SrPt2Cd4 (P42/mnm), (100) surface
functional: r2SCAN+rVV10
work function: 3.0 eV

cubic Laves phase ScNi₂, (100) slab, spin-unpolarized
functional: r2SCAN meta-GGA
work function: 3.7 eV

Ca3In4Sn (Cmcm), (130) surface
functional: r2SCAN+rVV10
work function: 3.7 eV

La₃AlO (Pm-3m, no. 221), (111) slab
functional: r2SCAN meta-GGA
work function: 3.1 eV

W₂GaC (P6₃/mmc, no. 194), (10-10) slab
functional: r2SCAN meta-GGA
work function: 4.2 eV

Zr₅Al₃ (I4/mcm, no. 140), (001) slab
functional: r2SCAN meta-GGA
work function: 3.7 eV
lab value: Zr5Al3 (phase not stated): work function 3 eV (1550 K, approximate)

DyTcFe (Imma, no. 74), (123) slab
functional: r2SCAN meta-GGA
work function: 3.3 eV

Ca₂ScPt₇P₃ (I-4m2, no. 119), (114) slab
functional: r2SCAN meta-GGA
work function: 4.5 eV

TaNbB (Cmcm, no. 63), (001) slab
functional: r2SCAN+rVV10
work function: 3.8 eV

ThRhCd₂ (Cmcm, no. 63), (131) slab
functional: r2SCAN meta-GGA
work function: 3.5 eV

ScGe₂ (Cmmm, no. 65), (010) slab
functional: r2SCAN meta-GGA
work function: 4.7 eV

Pd₅Al₃ (Pbam, no. 55), (201) slab
functional: r2SCAN meta-GGA
work function: 4.8 eV

Sc₅GaS₄ (I4/m, no. 87), (310) slab
functional: r2SCAN meta-GGA
work function: 3.3 eV

Sc₆CP₂ (P2₁/c, no. 14), (10-3) slab
functional: DFT (PBEsol)
work function: 3.4 eV

PuPd8 (I4/mmm), (101) surface
functional: r2SCAN meta-GGA
work function: 4.6 eV

TiWB₃ (Cmcm, no. 63), (111) slab
functional: r2SCAN meta-GGA
work function: 4.5 eV